First-principles data

gaseous SiCpF, name: (cyclopentadienyl)fluorosilicon | binary-encounter-Bethe (BEB) theory on Hartree-Fock orbitals with an ωB97M-V threshold (remark: not checked against measurements) | Maxwell-averaged electron ionisation rate coefficient ⟨σv⟩ at T$_e$ = 2 eV 5.9e-16 m³/s | Maxwell-averaged electron ionisation rate coefficient ⟨σv⟩ at T$_e$ = 3 eV 4e-15 m³/s | Maxwell-averaged electron ionisation rate coefficient ⟨σv⟩ at T$_e$ = 5 eV 2.2e-14 m³/s | Maxwell-averaged electron ionisation rate coefficient ⟨σv⟩ at T$_e$ = 10 eV 1e-13 m³/s
gaseous OsI2, name: osmium diiodide | binary-encounter-Bethe (BEB) theory on Hartree-Fock orbitals with an ωB97M-V threshold (remark: not checked against measurements; its ionization threshold is unsure; Hartree-Fock's electronic state may differ from DFT's) | Maxwell-averaged electron ionisation rate coefficient ⟨σv⟩ at T$_e$ = 2 eV 6.9e-16 m³/s | Maxwell-averaged electron ionisation rate coefficient ⟨σv⟩ at T$_e$ = 3 eV 5.2e-15 m³/s | Maxwell-averaged electron ionisation rate coefficient ⟨σv⟩ at T$_e$ = 5 eV 3e-14 m³/s | Maxwell-averaged electron ionisation rate coefficient ⟨σv⟩ at T$_e$ = 10 eV 1.3e-13 m³/s
gaseous SnCl2(NH3), name: amminedichlorotin | binary-encounter-Bethe (BEB) theory on Hartree-Fock orbitals with an ωB97M-V threshold (remark: not checked against measurements) | Maxwell-averaged electron ionisation rate coefficient ⟨σv⟩ at T$_e$ = 2 eV 4.7e-16 m³/s | Maxwell-averaged electron ionisation rate coefficient ⟨σv⟩ at T$_e$ = 3 eV 3.6e-15 m³/s | Maxwell-averaged electron ionisation rate coefficient ⟨σv⟩ at T$_e$ = 5 eV 2.2e-14 m³/s | Maxwell-averaged electron ionisation rate coefficient ⟨σv⟩ at T$_e$ = 10 eV 1e-13 m³/s
gaseous Ga(C5Me5), name: (pentamethylcyclopentadienyl)gallium | binary-encounter-Bethe (BEB) theory on Hartree-Fock orbitals with an ωB97M-V threshold (remark: not checked against measurements) | Maxwell-averaged electron ionisation rate coefficient ⟨σv⟩ at T$_e$ = 2 eV 1.7e-15 m³/s | Maxwell-averaged electron ionisation rate coefficient ⟨σv⟩ at T$_e$ = 3 eV 9.4e-15 m³/s | Maxwell-averaged electron ionisation rate coefficient ⟨σv⟩ at T$_e$ = 5 eV 4.6e-14 m³/s | Maxwell-averaged electron ionisation rate coefficient ⟨σv⟩ at T$_e$ = 10 eV 2.1e-13 m³/s
gaseous BCl3(NH3), name: amminetrichloroboron | binary-encounter-Bethe (BEB) theory on Hartree-Fock orbitals with an ωB97M-V threshold (remark: not checked against measurements) | Maxwell-averaged electron ionisation rate coefficient ⟨σv⟩ at T$_e$ = 2 eV 2.7e-16 m³/s | Maxwell-averaged electron ionisation rate coefficient ⟨σv⟩ at T$_e$ = 3 eV 2.5e-15 m³/s | Maxwell-averaged electron ionisation rate coefficient ⟨σv⟩ at T$_e$ = 5 eV 1.8e-14 m³/s | Maxwell-averaged electron ionisation rate coefficient ⟨σv⟩ at T$_e$ = 10 eV 9.7e-14 m³/s
gaseous TaEtCl4, name: tetrachloro(ethyl)tantalum | binary-encounter-Bethe (BEB) theory on Hartree-Fock orbitals with an ωB97M-V threshold (remark: not checked against measurements; Hartree-Fock's electronic state may differ from DFT's) | Maxwell-averaged electron ionisation rate coefficient ⟨σv⟩ at T$_e$ = 2 eV 2.8e-16 m³/s | Maxwell-averaged electron ionisation rate coefficient ⟨σv⟩ at T$_e$ = 3 eV 2.9e-15 m³/s | Maxwell-averaged electron ionisation rate coefficient ⟨σv⟩ at T$_e$ = 5 eV 2.3e-14 m³/s | Maxwell-averaged electron ionisation rate coefficient ⟨σv⟩ at T$_e$ = 10 eV 1.4e-13 m³/s
gaseous VO2F, name: fluorodioxovanadium | binary-encounter-Bethe (BEB) theory on Hartree-Fock orbitals with an ωB97M-V threshold (remark: not checked against measurements; its ionization threshold is unsure; Hartree-Fock's electronic state may differ from DFT's) | Maxwell-averaged electron ionisation rate coefficient ⟨σv⟩ at T$_e$ = 2 eV 3.6e-17 m³/s | Maxwell-averaged electron ionisation rate coefficient ⟨σv⟩ at T$_e$ = 3 eV 4.5e-16 m³/s | Maxwell-averaged electron ionisation rate coefficient ⟨σv⟩ at T$_e$ = 5 eV 4.3e-15 m³/s | Maxwell-averaged electron ionisation rate coefficient ⟨σv⟩ at T$_e$ = 10 eV 3e-14 m³/s
gaseous TiPhCl3, name: trichloro(phenyl)titanium | binary-encounter-Bethe (BEB) theory on Hartree-Fock orbitals with an ωB97M-V threshold (remark: not checked against measurements; Hartree-Fock's electronic state may differ from DFT's) | Maxwell-averaged electron ionisation rate coefficient ⟨σv⟩ at T$_e$ = 2 eV 5.2e-16 m³/s | Maxwell-averaged electron ionisation rate coefficient ⟨σv⟩ at T$_e$ = 3 eV 4.3e-15 m³/s | Maxwell-averaged electron ionisation rate coefficient ⟨σv⟩ at T$_e$ = 5 eV 3e-14 m³/s | Maxwell-averaged electron ionisation rate coefficient ⟨σv⟩ at T$_e$ = 10 eV 1.6e-13 m³/s